1. CaMgAg2 [P4/mmm]: DFT-r2SCAN Bader partial charge averaged over Ca sites 1.33 e, Bader partial charge averaged over Mg sites 1.51 e, Bader partial charge averaged over Ag sites -1.42 e
2. V2Ir2Pd [P4/mbm]: DFT-r2SCAN Bader partial charge averaged over V sites 1.29 e, Bader partial charge averaged over Ir sites -1.16 e, Bader partial charge averaged over Pd sites -0.27 e
3. Ag3Br6Cl2Mo [C2/m]: r2SCAN+U+rVV10 Bader partial charge averaged over Ag sites 0.69 e, Bader partial charge averaged over Mo sites 1.56 e, Bader partial charge averaged over Br sites -0.44 e, Bader partial charge averaged over Cl sites -0.48 e
4. AlO4V [I-4]: DFT-r2SCAN Bader partial charge averaged over Al sites 2.59 e, Bader partial charge averaged over V sites 2.37 e, Bader partial charge averaged over O sites -1.24 e
5. CdPt2Zn [P4/mmm]: DFT-r2SCAN Bader partial charge averaged over Pt sites -0.63 e, Bader partial charge averaged over Cd sites 0.58 e, Bader partial charge averaged over Zn sites 0.68 e
6. C12H16ClN5O2S [P-1]: r2SCAN+rVV10 Bader partial charge averaged over C sites 0.32 e, Bader partial charge averaged over H sites 0.18 e, Bader partial charge averaged over O sites -1.27 e, Bader partial charge averaged over N sites -0.92 e, Bader partial charge averaged over S sites 1.26 e, Bader partial charge averaged over Cl sites -0.76 e
7. Br7Ca2Rb3 [I4/mmm]: r2SCAN+rVV10 Bader partial charge averaged over Rb sites 0.88 e, Bader partial charge averaged over Ca sites 1.54 e, Bader partial charge averaged over Br sites -0.82 e
8. Ba4FKO14Ti5 [P4/mmm]: DFT-r2SCAN Bader partial charge averaged over K sites 0.86 e, Bader partial charge averaged over Ba sites 1.57 e, Bader partial charge averaged over Ti sites 2.33 e, Bader partial charge averaged over O sites -1.28 e, Bader partial charge averaged over F sites -0.81 e
9. Al2Ba3Ge2 [Immm]: DFT-r2SCAN Bader partial charge averaged over Ba sites 1.16 e, Bader partial charge averaged over Al sites 0.35 e, Bader partial charge averaged over Ge sites -2.09 e
10. Cl8Li2PaPu [P-1]: r2SCAN+U Bader partial charge averaged over Li sites 0.91 e, Bader partial charge averaged over Pa sites 2.40 e, Bader partial charge averaged over Pu sites 1.81 e, Bader partial charge averaged over Cl sites -0.75 e
11. AlO4Sb [Pnc2]: DFT-r2SCAN Bader partial charge averaged over Al sites 2.60 e, Bader partial charge averaged over Sb sites 3.13 e, Bader partial charge averaged over O sites -1.43 e
12. BBa2Pt6Zn [R-3m]: DFT-r2SCAN Bader partial charge averaged over Ba sites 1.32 e, Bader partial charge averaged over Pt sites -0.55 e, Bader partial charge averaged over Zn sites 0.38 e, Bader partial charge averaged over B sites 0.28 e